DFT results

formula  space group  functional  result
monoclinic C10H22O4  P21/c, #14  r2SCAN+rVV10  elastic stiffness constant C11 23.8 GPa; elastic stiffness constant C12 10.2 GPa; elastic stiffness constant C13 9.9 GPa; elastic stiffness constant C22 54.2 GPa; elastic stiffness constant C23 11.4 GPa; elastic stiffness constant C33 23.9 GPa
hexagonal AlCuSc  P-62m, #189  r²SCAN  elastic stiffness constant C11 183 GPa; elastic stiffness constant C12 43.6 GPa; elastic stiffness constant C13 96.9 GPa; elastic stiffness constant C33 109 GPa; elastic stiffness constant C44 95.5 GPa
tetragonal Ga3Rh4Ti  P4/mmm, #123  r²SCAN  elastic stiffness constant C11 309 GPa; elastic stiffness constant C12 141 GPa; elastic stiffness constant C13 198 GPa; elastic stiffness constant C33 234 GPa; elastic stiffness constant C44 92.1 GPa; elastic stiffness constant C66 96.9 GPa
orthorhombic PtPdNiHf  Pmmm, #47  r²SCAN  elastic stiffness constant C44 131 GPa; elastic stiffness constant C55 107 GPa; elastic stiffness constant C66 119 GPa
monoclinic IrY2Si2  C2/m, #12  r²SCAN  elastic stiffness constant C44 86.1 GPa; elastic stiffness constant C55 68.6 GPa; elastic stiffness constant C66 91.4 GPa; elastic stiffness constant C15 -10.7 GPa; elastic stiffness constant C25 1.2 GPa; elastic stiffness constant C35 5.7 GPa
monoclinic CaGeTe2  Pm, #6  r2SCAN+rVV10  elastic stiffness constant C46 3.0 GPa
Ba7Al13  P-3m1  r²SCAN  elastic stiffness constant C11 81.6 GPa; elastic stiffness constant C12 19.0 GPa; elastic stiffness constant C13 19.5 GPa; elastic stiffness constant C33 76.2 GPa; elastic stiffness constant C44 29.8 GPa; elastic stiffness constant C14 -3.8 GPa
tetragonal Ga4InAu3Ba2  P-4m2, #115  r²SCAN  elastic stiffness constant C11 106 GPa; elastic stiffness constant C12 32.9 GPa; elastic stiffness constant C13 54.0 GPa; elastic stiffness constant C33 91.2 GPa; elastic stiffness constant C44 35.4 GPa; elastic stiffness constant C66 18.2 GPa
monoclinic Ca4Te2SeS  P2/m, #10  r2SCAN+rVV10  elastic stiffness constant C11 89.6 GPa; elastic stiffness constant C12 25.0 GPa; elastic stiffness constant C13 31.6 GPa; elastic stiffness constant C22 89.5 GPa; elastic stiffness constant C23 31.6 GPa; elastic stiffness constant C33 83.5 GPa
orthorhombic IrRu7O16  Immm, #71  r²SCAN  elastic stiffness constant C11 519 GPa; elastic stiffness constant C12 41.8 GPa; elastic stiffness constant C13 191 GPa; elastic stiffness constant C22 509 GPa; elastic stiffness constant C23 187 GPa; elastic stiffness constant C33 553 GPa
orthorhombic Mo3V3Si2  Pmm2, #25  r²SCAN  elastic stiffness constant C44 121 GPa; elastic stiffness constant C55 130 GPa; elastic stiffness constant C66 126 GPa
monoclinic W2V3  C2/m, #12  r²SCAN  elastic stiffness constant C46 -19.1 GPa
orthorhombic Cd2PdLa  Cmcm, #63  r²SCAN  elastic stiffness constant C11 99.7 GPa; elastic stiffness constant C12 52.5 GPa; elastic stiffness constant C13 75.4 GPa; elastic stiffness constant C22 130 GPa; elastic stiffness constant C23 51.9 GPa; elastic stiffness constant C33 90.7 GPa
orthorhombic CdNaAs  Pnma, #62  r²SCAN  elastic stiffness constant C11 70.3 GPa; elastic stiffness constant C12 17.3 GPa; elastic stiffness constant C13 27.8 GPa; elastic stiffness constant C22 85.8 GPa; elastic stiffness constant C23 37.2 GPa; elastic stiffness constant C33 87.6 GPa
orthorhombic CaBa2Sb2  Ibam, #72  r2SCAN+rVV10  elastic stiffness constant C44 12.5 GPa; elastic stiffness constant C55 16.6 GPa; elastic stiffness constant C66 10.7 GPa
AgInAl4Se8  C2  r2SCAN+rVV10  elastic stiffness constant C46 0.3 GPa
orthorhombic Al6Mn6La  Imm2, #44  r²SCAN  elastic stiffness constant C44 70.5 GPa; elastic stiffness constant C55 67.5 GPa; elastic stiffness constant C66 63.1 GPa
SrCa2Ni9  R-3m  r²SCAN  elastic stiffness constant C11 170 GPa; elastic stiffness constant C12 82.8 GPa; elastic stiffness constant C13 71.8 GPa; elastic stiffness constant C33 205 GPa; elastic stiffness constant C44 54.5 GPa; elastic stiffness constant C14 10.5 GPa
tetragonal Ni4MnCa2Ge3  P-4m2, #115  r²SCAN  elastic stiffness constant C11 156 GPa; elastic stiffness constant C12 60.8 GPa; elastic stiffness constant C13 89.5 GPa; elastic stiffness constant C33 147 GPa; elastic stiffness constant C44 50.8 GPa; elastic stiffness constant C66 34.3 GPa
orthorhombic Cr2V  Cmcm, #63  r²SCAN  elastic stiffness constant C11 239 GPa; elastic stiffness constant C12 36.3 GPa; elastic stiffness constant C13 46.0 GPa; elastic stiffness constant C22 241 GPa; elastic stiffness constant C23 87.5 GPa; elastic stiffness constant C33 202 GPa
tetragonal RuLaGe2Si  I4mm, #107  r²SCAN  elastic stiffness constant C11 191 GPa; elastic stiffness constant C12 57.4 GPa; elastic stiffness constant C13 73.1 GPa; elastic stiffness constant C33 180 GPa; elastic stiffness constant C44 55.7 GPa; elastic stiffness constant C66 53.7 GPa
monoclinic Sn3GaBa2  Cm, #8  r²SCAN  elastic stiffness constant C11 77.5 GPa; elastic stiffness constant C12 9.2 GPa; elastic stiffness constant C13 20.3 GPa; elastic stiffness constant C22 82.3 GPa; elastic stiffness constant C23 32.6 GPa; elastic stiffness constant C33 61.1 GPa
tetragonal Ir2Rh9Ni  P4/mmm, #123  r²SCAN  elastic stiffness constant C11 453 GPa; elastic stiffness constant C12 206 GPa; elastic stiffness constant C13 206 GPa; elastic stiffness constant C33 444 GPa; elastic stiffness constant C44 193 GPa; elastic stiffness constant C66 196 GPa
monoclinic SbOCl  P21/c, #14  r²SCAN  elastic stiffness constant C11 43.4 GPa; elastic stiffness constant C12 7.9 GPa; elastic stiffness constant C13 7.0 GPa; elastic stiffness constant C22 19.7 GPa; elastic stiffness constant C23 13.9 GPa; elastic stiffness constant C33 32.8 GPa
tetragonal Ga2ZnCoBa  P4/mmm, #123  r²SCAN  elastic stiffness constant C11 181 GPa; elastic stiffness constant C12 13.8 GPa; elastic stiffness constant C13 14.7 GPa; elastic stiffness constant C33 160 GPa; elastic stiffness constant C44 29.1 GPa; elastic stiffness constant C66 29.1 GPa
tetragonal Pb3O4  -  r²SCAN  elastic stiffness constant C11 49.2 GPa; elastic stiffness constant C12 48.4 GPa; elastic stiffness constant C13 30.7 GPa; elastic stiffness constant C33 115 GPa; elastic stiffness constant C44 16.1 GPa; elastic stiffness constant C66 28.7 GPa
Y4CTe2Se  P2/m  r²SCAN  elastic stiffness constant C44 61.4 GPa; elastic stiffness constant C55 49.6 GPa; elastic stiffness constant C66 54.6 GPa; elastic stiffness constant C15 -8.7 GPa; elastic stiffness constant C25 16.7 GPa; elastic stiffness constant C35 -1.8 GPa
monoclinic Pd2Ca6N  P21/c, #14  r²SCAN  elastic stiffness constant C46 -0.9 GPa
Y4AuTe2S  P2/m  r2SCAN+rVV10  elastic stiffness constant C44 46.0 GPa; elastic stiffness constant C55 49.6 GPa; elastic stiffness constant C66 39.2 GPa; elastic stiffness constant C15 -19.7 GPa; elastic stiffness constant C25 24.2 GPa; elastic stiffness constant C35 1.6 GPa
monoclinic ZnMg3O4  Cm, #8  r²SCAN  elastic stiffness constant C46 3.3 GPa
monoclinic Zn3Cu2Sc2  C2/m, #12  r²SCAN  elastic stiffness constant C46 -0.3 GPa
monoclinic Al4Cu2La3  C2/m, #12  r²SCAN  elastic stiffness constant C44 40.4 GPa; elastic stiffness constant C55 13.6 GPa; elastic stiffness constant C66 34.0 GPa; elastic stiffness constant C15 16.1 GPa; elastic stiffness constant C25 -1.0 GPa; elastic stiffness constant C35 2.4 GPa